Calculations on a complex of Al-site Zr and Al-site Mg in alpha-aluminum oxide (charge 0, atom: Mg with 6 O at 1.90 to 2.13 Å, part of the defect) with r2SCAN ΔSCF (remark: such values missed their lab check, which had only other elements; the frozen core may make Mg's shifts 10 to 20% too large) yield a Mg 2p core-level binding energy shift relative to substitutional Mg on the Al site in charge state -1 of 0.57 eV, an initial-state component of the Mg 2p XPS chemical shift, referenced to magnesium substituting for aluminum in the -1 charge state of 0.60 eV and a core-hole screening contribution to the Mg 2p binding-energy shift with respect to substitutional Mg_Al with charge -1 of -0.03 eV.
Calculations on a complex of Hf-site Zr and Hf-site Mg in monoclinic hafnia [P21/c, #14] (charge -2, atom: Mg with 7 O at 2.02 to 2.50 Å, part of the defect) with PBEsol ΔSCF on r2SCAN geometries (remark: such values missed their lab check, which had only other elements; the frozen core may make Mg's shifts 10 to 20% too large) yield a Mg 2p core-level binding energy shift relative to substitutional Mg on the Hf site in charge state -2 of 0.04 eV.
Calculations on a complex of O-site N and Mg-site Ga in magnesium oxide [Fm-3m, #225] (charge 0, atom: Mg with 1 N at 2.09 Å and 5 O at 2.10 to 2.14 Å, 2.1 Å from the defect) with PBEsol ΔSCF on r2SCAN geometries (remark: such values missed their lab check, which had only other elements; the frozen core may make Mg's shifts 10 to 20% too large) yield a change in magnesium 2p binding energy from its perfect-crystal value of -0.41 eV.